Calculations on MgZr3N in Pm-3m with r²SCAN yield a bulk modulus of 133 GPa.